Calculated properties

Compound	Space group	Method	Remark	Result
Cs3BAs2	C2/c	r²SCAN+rVV10	-	mean energy of the filled arsenic 4p states measured from the valence band edge -1.31 eV
GeNbY	P4/nmm	r2SCAN	-	intraband plasma frequency 3.60 eV; square root of the mean-square Fermi velocity 5.81 ×10⁵ m/s; electrical resistivity times electron MFP 23.3 ×10⁻¹⁶ Ω m²; ω$_p$,min 2.24 eV; largest intraband plasma frequency 4.11 eV; resistivity scaling figure of merit ρλ for the best axis 18.6 ×10⁻¹⁶ Ω m²
InMg$_2$Ni$_2$	Immm	r2SCAN	-	spectral width of the hyperbolic regime 0.00 eV; mean interband ε″ (800–2500 nm) 25
Ca3Ga2	Immm	r2SCAN	-	stiffness matrix element C$_{11}$ 78.2 GPa; stiffness matrix element C$_{12}$ 5.7 GPa; stiffness matrix element C$_{13}$ 35.5 GPa; stiffness matrix element C$_{22}$ 117 GPa; stiffness matrix element C$_{23}$ 9.9 GPa; stiffness matrix element C$_{33}$ 39.3 GPa
AgLa$_2$Zn$_2$	P4/mbm	r2SCAN	-	average Bader volume of La 25.6 Å3; average Bader volume of Ag 28.4 Å3; average Bader volume of Zn 21.2 Å3
C$_6$H$_{22}$B$_{10}$Ge$_2$	P2/c	r²SCAN+rVV10	-	electron effective mass in a direction tilted 2 degrees from the c axis 1.7 m_e; electron effective mass m$_e$* along the b direction 2.6 m_e; electron effective mass at 2° from the normal to the bc plane 8.0 m_e
NiZn$_2$Zr$_6$	P$\bar{6}$2m	r2SCAN	-	interband part of Im ε(ω) at a photon energy of 3 eV 12; interband part of Im ε(ω) at a photon energy of 5 eV 8.1
BaIn$_2$Zn$_2$	P4/nmm	r2SCAN	-	Ba-site V$_{zz}$ 3.68 ×10²¹ V/m²; EFG asymmetry parameter η at the Ba site 0.00; size of the Ba NMR quadrupolar coupling C$_Q$ 21.0 MHz; highest-frequency Ba NQR line 10.5 MHz
Co$_4$MgO$_{36}$P$_{12}$	P1	r²SCAN+U	-	Mg-site V$_{zz}$ -1.36 ×10²¹ V/m²; EFG asymmetry parameter η at the Mg site 0.76; size of the Mg NMR quadrupolar coupling C$_Q$ 6.55 MHz; highest-frequency Mg NQR line 1.80 MHz
La$_2$O$_2$Sb$_2$TiZn	P$\bar{4}$m2	r2SCAN	-	nearest-neighbour La–O distance 2.40 Å; nearest-neighbour Ti–Sb distance 2.75 Å; nearest-neighbour Zn–Sb distance 2.75 Å
Ag$_5$CaY$_4$	P4/mmm	r2SCAN	-	electronic DOS at the Fermi energy 0.60 per eV per atom
MgVF5	C2/c	r²SCAN+U	elastically unstable	stiffness matrix element C$_{11}$ 210 GPa; stiffness matrix element C$_{12}$ 23.3 GPa; stiffness matrix element C$_{13}$ 62.3 GPa; stiffness matrix element C$_{22}$ 191 GPa; stiffness matrix element C$_{23}$ 55.0 GPa; stiffness matrix element C$_{33}$ 131 GPa
Cl$_6$Tl$_4$V	P4/mnc	r²SCAN+U+rVV10	-	average Bader volume of Tl 29.2 Å3; average Bader volume of V 11.3 Å3; average Bader volume of Cl 29.2 Å3
Pd$_8$Sn$_2$Ti	C2/m	r2SCAN	-	nearest-neighbour Pd–Sn distance 2.64 Å; nearest-neighbour Ti–Pd distance 2.67 Å; nearest-neighbour Pd–Pd distance 2.73 Å
Cl$_7$Cs$_2$KSr$_2$	I4/mmm	r²SCAN+rVV10	-	electron effective mass m$_n$* (density of states) 0.46 m_e; conduction band effective density of states N$_c$ at 300 K 7.8e+18 cm⁻³; energy offset of the second conduction band from the first 0.62 eV; hole eff. mass 6.6 m_e; valence band DOS mass 9.3 m_e; valence band effective density of states N$_v$ at 300 K 7.1e+20 cm⁻³
CeInRa$_3$S$_6$	R$\bar{3}$c	r²SCAN+rVV10	-	total magnetic moment per atom 0.0 μ_B/atom